Computed values

compound	symmetry	functional	remark	result
Rh₆AuZn₅	Immm, orthorhombic	r²SCAN	-	mean Bader charge (Rh) -0.35 e; mean Bader charge (Au) -0.33 e; mean Bader charge (Zn) 0.48 e
BaRh2SnSb	P4/nmm	r²SCAN	-	states at Fermi level with spin-orbit coupling 0.76 per eV per atom
Mo3Ni2Pt4	C2/m	r²SCAN	-	formation energy -0.21 eV per atom
C₃H₁₄Cl₅N	Cc, monoclinic	r²SCAN+rVV10	-	mean Bader charge (C) 0.25 e; mean Bader charge (H) 0.19 e; mean Bader charge (N) -1.08 e; mean Bader charge (Cl) -0.46 e
Co₈O₂(AsO₆)(AsO₄)₂	C2/m, monoclinic	r²SCAN+U	-	bulk over shear modulus 2.31; longitudinal sound speed 6.29 km/s; transverse sound speed 3.30 km/s; mean sound speed 3.69 km/s; Debye temperature 496 K; minimum lattice thermal conductivity 1.5 W/(m K)
ReBrCl3	C2/m	r²SCAN+rVV10	-	formation energy -0.77 eV per atom
CeSc₃Ru₃	R3m, rhombohedral	r²SCAN	-	mean interband ε2 from 800 to 2500 nm 29
VFeB	Cmcm, orthorhombic	r²SCAN	-	magnetisation 0.79 T; spin polarisation at Fermi level 15 %
Sr₃Cu₂Sn₄	C2/m, monoclinic	r²SCAN	metallic, and in good metals electrons carry most of the heat	bulk over shear modulus 1.69; longitudinal sound speed 3.86 km/s; transverse sound speed 2.22 km/s; mean sound speed 2.47 km/s; Debye temperature 239 K; minimum lattice thermal conductivity 0.49 W/(m K)
Sr₃Ca₄Sn₄	Immm, orthorhombic	r²SCAN shifted to the HSE06 gap	-	refractive index at long wavelengths 3.75; electronic permittivity 14.1; refractive index at 589 nm 4.39; birefringence at long wavelengths 0.499; birefringence at 589 nm 1.399; onset of direct absorption at 1 per μm 0.55 eV
Sr2Ag4BiSb3	P-4m2	r²SCAN+rVV10	-	states at Fermi level with spin-orbit coupling 0.25 per eV per atom
NaRu(PO₄)₂	R3̄, rhombohedral	r²SCAN	-	electron density of states mass 7.3 m_e; effective density of conduction states at 300 K 4.9e+20 per cm³; distance to the next conduction band of its spin 0.11 eV; hole mass 6.1 m_e; hole density of states mass 6.0 m_e; effective density of valence states at 300 K 3.7e+20 per cm³